Q: What does DFT-r2SCAN give for Pt4TiLa2Si3 [P-4m2]?
A: The shear modulus is 50.8 GPa, the Young's modulus is 137 GPa, the Poisson ratio is 0.35, the density is 10.6 g/cm³, the hydrostatic bulk modulus is 150 GPa and the universal anisotropy index is 0.48.

Task: estimate the DFT-r2SCAN result for InAu5Cu6 [Cmmm].
Answer: shear modulus 31.3 GPa, Young's modulus 87.6 GPa, Poisson ratio 0.40, density 13.8 g/cm³, hydrostatic bulk modulus 145 GPa and universal anisotropy index 3.7

Q: What does DFT-r2SCAN give for TiCoNiAl [F-43m]?
A: The shear modulus is 110 GPa, the Young's modulus is 274 GPa, the Poisson ratio is 0.24, the density is 6.37 g/cm³, the hydrostatic bulk modulus is 175 GPa and the universal anisotropy index is 0.40.

Q: What does DFT-r2SCAN give for Ag3Sc2Y3 [Immm]?
A: The shear modulus is 30.8 GPa, the Young's modulus is 80.1 GPa, the Poisson ratio is 0.30, the density is 5.85 g/cm³, the hydrostatic bulk modulus is 66.1 GPa and the universal anisotropy index is 0.23.

Task: estimate the DFT-r2SCAN result for NbRh5 [Cmmm].
Answer: shear modulus 147 GPa, Young's modulus 374 GPa, Poisson ratio 0.27, density 11.8 g/cm³, hydrostatic bulk modulus 270 GPa and universal anisotropy index 0.37

Q: What does r2SCAN+U give for Mn11ZnO16 [C222]?
A: The shear modulus is 52.7 GPa, the Young's modulus is 141 GPa, the Poisson ratio is 0.34, the density is 4.90 g/cm³, the hydrostatic bulk modulus is 143 GPa and the universal anisotropy index is 0.93.

Q: What does DFT-r2SCAN give for NiCoYGe2 [I-4m2]?
A: The shear modulus is 72.2 GPa, the Young's modulus is 182 GPa, the Poisson ratio is 0.26, the density is 7.34 g/cm³, the hydrostatic bulk modulus is 126 GPa and the universal anisotropy index is 0.08.

Q: What does DFT-r2SCAN give for ZnIr2Mg3Y3 [P-62m]?
A: The shear modulus is 34.0 GPa, the Young's modulus is 89.8 GPa, the Poisson ratio is 0.32, the density is 6.95 g/cm³, the hydrostatic bulk modulus is 83.9 GPa and the universal anisotropy index is 0.20.

Q: What does DFT-r2SCAN give for Cu4Sr2SbAs3 [P-4m2]?
A: The shear modulus is 35.6 GPa, the Young's modulus is 92.8 GPa, the Poisson ratio is 0.30, the density is 6.60 g/cm³, the hydrostatic bulk modulus is 78.7 GPa and the universal anisotropy index is 0.25.

Task: estimate the r2SCAN+rVV10 result for Pt3IrLa8Te4 [R-3m].
Answer: shear modulus 25.8 GPa, Young's modulus 68.4 GPa, Poisson ratio 0.33, density 8.15 g/cm³, hydrostatic bulk modulus 64.9 GPa and universal anisotropy index 0.36

Task: estimate the DFT-r2SCAN result for Cr2VGe [Ama2].
Answer: shear modulus 122 GPa, Young's modulus 273 GPa, Poisson ratio 0.12, density 7.49 g/cm³, hydrostatic bulk modulus 119 GPa and universal anisotropy index 0.04

Task: estimate the r2SCAN+rVV10 result for ZnY5Te4 [I4/m].
Answer: shear modulus 36.0 GPa, Young's modulus 90.4 GPa, Poisson ratio 0.26, density 5.97 g/cm³, hydrostatic bulk modulus 61.7 GPa and universal anisotropy index 1.4

Task: estimate the DFT-r2SCAN result for HP-KB3O5.
Answer: shear modulus 51.7 GPa, Young's modulus 122 GPa, Poisson ratio 0.18, density 2.71 g/cm³, hydrostatic bulk modulus 47.6 GPa and universal anisotropy index 3.7

Task: estimate the DFT-r2SCAN result for Y13Gd3O24 [C2].
Answer: shear modulus 64.5 GPa, Young's modulus 169 GPa, Poisson ratio 0.31, density 5.54 g/cm³, hydrostatic bulk modulus 147 GPa and universal anisotropy index 0.11

When LaP2 (Cc) is measured, the density is 4.86 g/cm³ (high-temperature LaAs2 type, single crystal).
Q: What does DFT-r2SCAN give for LaP2 [Cc]?
A: The shear modulus is 42.6 GPa, the Young's modulus is 106 GPa, the Poisson ratio is 0.25, the density is 4.78 g/cm³, the hydrostatic bulk modulus is 70.7 GPa and the universal anisotropy index is 0.04.

Task: estimate the DFT-r2SCAN result for Sc3As2S [Immm].
Answer: shear modulus 66.5 GPa, Young's modulus 162 GPa, Poisson ratio 0.22, density 4.47 g/cm³, hydrostatic bulk modulus 95.4 GPa and universal anisotropy index 0.35